formula; space group; functional; remark; result; expt.
cubic Fe1 Mn1 O6 Sr2; Fm-3m; r²SCAN+U; -; "density 5.57 g/cm³; energy above competing phases 26 meV/atom; states at Fermi level 0.31 per eV per atom"; -
cubic Mg2 Mn1 Rh1; Fm-3m; DFT-r2SCAN; -; "density 5.39 g/cm³; energy above competing phases 61 meV/atom; cohesive energy 3.30 eV/atom; states at Fermi level 0.30 per eV per atom"; -
orthorhombic Co1 F4 K1; Pmm2; DFT-HSE06; -; "largest atomic moment 3.14 μB; magnetisation 0.09 T; lead of parallel spins over the best other order -77 meV per magnetic atom"; -
CsVBr4; P4/mbm; r²SCAN+U+rVV10; -; "largest atomic moment 1.87 μB; magnetisation 0.00 T; lead of parallel spins over the best other order -1.4 meV per magnetic atom"; -
As4O6; I-43m; HSE06+D3; -; "calculated least direct gap 4.38 eV; density 3.44 g/cm³; energy above competing phases 73 meV/atom"; "As4O6 (arsenolite, Fd-3m): density = 3.87 g/cm³ (298 K, X-ray density); As4O6 (monoclinic, P21/c): band gap = 4.0 eV"
Cr3TiO4; Cmmm; r²SCAN+U; the magnetic order is undecided; "largest atomic moment 2.88 μB; magnetisation 0.24 T; lead of parallel spins over the best other order -93 meV per magnetic atom"; -
monoclinic O7 S2 Sn1; Cc; DFT-PBE; -; volume 19.0 Å³/atom; -
RbCd4As3; R-3m; r²SCAN+rVV10; -; bulk modulus 41 GPa; -
SiN; Cmc21; DFT-r2SCAN; -; magnetic moment 0.00 μB/atom; -
K2Mn2Fe8TiO17; R-3m; r²SCAN+U; -; volume 12.4 Å³/atom; -
Zr3ON3Br; Cmcm; r²SCAN+rVV10; -; "density 5.66 g/cm³; cohesive energy 6.77 eV/atom"; -
RbLa3O4F2; P-3m1; DFT-HSE06; -; calculated band gap 4.81 eV; -